Calculated properties

According to DD-r²SCAN, Cd on Si's site in α-quartz SiO2 (space group P3221) (in its lowest form at each charge) (remark: a doubtful state; depends on the cell's size; not checked against measurements) has a lowest eigenvalue of the elastic dipole tensor in charge state 0 (positive for lattice expansion) of -18.4 eV, an intermediate eigenvalue of the elastic dipole tensor in charge state 0 (positive for lattice expansion) of 1.3 eV and a maximum eigenvalue of the elastic dipole tensor P<sub>ij</sub> for q = 0 (positive = expansive) of 16.7 eV.
At the DFT (r2SCAN) level, a lithium–vacancy defect pair (Li<sub>Ga</sub>–Va<sub>O</sub>) in beta-Ga<sub>2</sub>O<sub>3</sub> (space group C2/m) (most stable geometry for each charge state) (remark: not checked against measurements) shows a lowest eigenvalue of the elastic dipole tensor in charge state 0 (positive for lattice expansion) of -1.1 eV, an intermediate eigenvalue of the elastic dipole tensor in charge state 0 (positive for lattice expansion) of 2.6 eV and a maximum eigenvalue of the elastic dipole tensor P<sub>ij</sub> for q = 0 (positive = expansive) of 4.3 eV.
At the hybrid DFT (HSE06) level, interstitial H next to interstitial H in zinc-blende AlAs (space group F-43m) (in its lowest form at each charge) (remark: not checked against measurements) shows a lowest eigenvalue of the elastic dipole tensor in charge state 0 (positive for lattice expansion) of 1.6 eV, an intermediate eigenvalue of the elastic dipole tensor in charge state 0 (positive for lattice expansion) of 2.5 eV and a maximum eigenvalue of the elastic dipole tensor P<sub>ij</sub> for q = 0 (positive = expansive) of 2.5 eV.
At the DFT (r2SCAN) level, gallium-site nickel (Ni<sub>Ga</sub>) in wurtzite GaN (most stable geometry for each charge state) (remark: not checked against measurements) shows a lowest diagonal component of the elastic dipole tensor in its principal axes, for charge state -1 and a Fermi level at the valence band edge (positive if it swells the crystal) of -0.3 eV, a middle eigenvalue of the elastic dipole tensor, charge state -1, E<sub>F</sub> at the valence band maximum (positive for lattice expansion) of 1.7 eV and a largest eigenvalue of the defect force-dipole tensor at charge -1, with the Fermi level at the valence band edge (positive when the defect expands the lattice) of 2.7 eV.
According to DFT (r2SCAN), a vacant silicon site (Va<sub>Si</sub>) in β-Si<sub>3</sub>N<sub>4</sub> (most stable geometry for each charge state) (remark: not checked against measurements) has a lowest diagonal component of the elastic dipole tensor in its principal axes, for charge state -2 and a Fermi level at the valence band edge (positive if it swells the crystal) of -9.7 eV, a middle eigenvalue of the elastic dipole tensor, charge state -2, E<sub>F</sub> at the valence band maximum (positive for lattice expansion) of 1.1 eV and a largest eigenvalue of the defect force-dipole tensor at charge -2, with the Fermi level at the valence band edge (positive when the defect expands the lattice) of 4.8 eV.
According to DD-r²SCAN, C on O's site next to interstitial H in bixbyite In2O3 (space group Ia-3) (in its lowest form at each charge) (remark: not checked against measurements) has a lowest diagonal component of the elastic dipole tensor in its principal axes, for charge state -1 and a Fermi level at the valence band edge (positive if it swells the crystal) of 7.7 eV, a middle eigenvalue of the elastic dipole tensor, charge state -1, E<sub>F</sub> at the valence band maximum (positive for lattice expansion) of 8.8 eV and a largest eigenvalue of the defect force-dipole tensor at charge -1, with the Fermi level at the valence band edge (positive when the defect expands the lattice) of 10.0 eV.
At the DD-r²SCAN level, an arsenic–carbon defect pair (As<sub>Si</sub>–C<sub>Si</sub>) in diamond cubic Si (space group Fd-3m) (most stable geometry for each charge state) shows a lowest diagonal component of the elastic dipole tensor in its principal axes, for charge state -1 and a Fermi level at the valence band edge (positive if it swells the crystal) of -17.0 eV, a middle eigenvalue of the elastic dipole tensor, charge state -1, E<sub>F</sub> at the valence band maximum (positive for lattice expansion) of -17.0 eV and a largest eigenvalue of the defect force-dipole tensor at charge -1, with the Fermi level at the valence band edge (positive when the defect expands the lattice) of 4.0 eV.
At the DFT-PBEsol level, interstitial C in HfZrO4 (space group Pc) (an ordered alloy, in the lowest form on its migration path) (remark: a rival form or path lies close; not checked against measurements) shows a lowest diagonal component of the elastic dipole tensor in its principal axes, for charge state -2 and a Fermi level at the valence band edge (positive if it swells the crystal) of 6.1 eV, a middle eigenvalue of the elastic dipole tensor, charge state -2, E<sub>F</sub> at the valence band maximum (positive for lattice expansion) of 18.3 eV and a largest eigenvalue of the defect force-dipole tensor at charge -2, with the Fermi level at the valence band edge (positive when the defect expands the lattice) of 21.5 eV.
At the DD-r²SCAN level, a fluorine–vacancy defect pair (F<sub>C</sub>–Va<sub>C</sub>) in 4H-SiC (most stable geometry for each charge state) (remark: not checked against measurements) shows a lowest diagonal component of the elastic dipole tensor in its principal axes, for charge state +1 and a Fermi level at the valence band edge (positive if it swells the crystal) of -17.9 eV, a middle eigenvalue of the elastic dipole tensor, charge state +1, E<sub>F</sub> at the valence band maximum (positive for lattice expansion) of 7.4 eV and a largest eigenvalue of the defect force-dipole tensor at charge +1, with the Fermi level at the valence band edge (positive when the defect expands the lattice) of 24.0 eV.
At the hybrid DFT (HSE06) level, Ca on Zr's site in monoclinic ZrO2 (space group P21/c) (in its lowest form at each charge) (remark: not checked against measurements) shows a lowest diagonal component of the elastic dipole tensor in its principal axes, for charge state -2 and a Fermi level at the valence band edge (positive if it swells the crystal) of 4.4 eV, a middle eigenvalue of the elastic dipole tensor, charge state -2, E<sub>F</sub> at the valence band maximum (positive for lattice expansion) of 9.8 eV and a largest eigenvalue of the defect force-dipole tensor at charge -2, with the Fermi level at the valence band edge (positive when the defect expands the lattice) of 16.9 eV.
According to DFT (r2SCAN), Si on Ga's site next to a vacancy of Ga in InGaZnO4 (space group P2/m) (with its cations ordered, in its lowest form at each charge) (remark: not checked against measurements) has a lowest diagonal component of the elastic dipole tensor in its principal axes, for charge state -2 and a Fermi level at the valence band edge (positive if it swells the crystal) of -5.6 eV, a middle eigenvalue of the elastic dipole tensor, charge state -2, E<sub>F</sub> at the valence band maximum (positive for lattice expansion) of 1.5 eV and a largest eigenvalue of the defect force-dipole tensor at charge -2, with the Fermi level at the valence band edge (positive when the defect expands the lattice) of 6.3 eV.
According to DD-r²SCAN, an aluminum–lithium defect pair (Al<sub>Hf</sub>–Li<sub>i</sub>) in baddeleyite-type HfO<sub>2</sub> (most stable geometry for each charge state) (remark: not checked against measurements) has a lowest eigenvalue of the elastic dipole tensor in charge state 0 (positive for lattice expansion) of -14.2 eV, an intermediate eigenvalue of the elastic dipole tensor in charge state 0 (positive for lattice expansion) of -1.6 eV and a maximum eigenvalue of the elastic dipole tensor P<sub>ij</sub> for q = 0 (positive = expansive) of 0.5 eV.
At the DFT (r2SCAN) level, aluminum-site nickel (Ni<sub>Al</sub>) in theta-Al<sub>2</sub>Cu (remark: not checked against measurements) shows a P<sub>min</sub>, lowest principal value of the elastic dipole tensor P<sub>ij</sub> (P > 0 for expansion) of -8.2 eV, a P<sub>2</sub>, elastic dipole tensor eigenvalue with P<sub>1</sub> ≤ P<sub>2</sub> ≤ P<sub>3</sub> (positive for expansion) of -4.8 eV and a maximum eigenvalue of the elastic dipole tensor P<sub>ij</sub> (positive = expansive) of -1.8 eV.
According to DFT-PBEsol, silicon-site tin (Sn<sub>Si</sub>) in C11b MoSi<sub>2</sub> (remark: not checked against measurements) has a P<sub>min</sub>, lowest principal value of the elastic dipole tensor P<sub>ij</sub> (P > 0 for expansion) of 11.3 eV, a P<sub>2</sub>, elastic dipole tensor eigenvalue with P<sub>1</sub> ≤ P<sub>2</sub> ≤ P<sub>3</sub> (positive for expansion) of 11.3 eV and a maximum eigenvalue of the elastic dipole tensor P<sub>ij</sub> (positive = expansive) of 14.7 eV.
At the hybrid DFT (HSE06) level, a hydrogen–hydrogen defect pair (H<sub>i</sub>–H<sub>i</sub>) in zinc blende BN (most stable geometry for each charge state) (remark: not checked against measurements) shows a lowest eigenvalue of the elastic dipole tensor in charge state 0 (positive for lattice expansion) of 12.7 eV, an intermediate eigenvalue of the elastic dipole tensor in charge state 0 (positive for lattice expansion) of 12.7 eV and a maximum eigenvalue of the elastic dipole tensor P<sub>ij</sub> for q = 0 (positive = expansive) of 31.3 eV.
According to hybrid DFT (HSE06), Y on Al's site next to a vacancy of Al in alpha-Al2O3 (space group R-3c) (in the lowest form on its migration path) (remark: a rival form or path lies close; not checked against measurements) has a lowest diagonal component of the elastic dipole tensor in its principal axes, for charge state -3 and a Fermi level at the valence band edge (positive if it swells the crystal) of 3.8 eV, a middle eigenvalue of the elastic dipole tensor, charge state -3, E<sub>F</sub> at the valence band maximum (positive for lattice expansion) of 42.3 eV and a largest eigenvalue of the defect force-dipole tensor at charge -3, with the Fermi level at the valence band edge (positive when the defect expands the lattice) of 42.3 eV.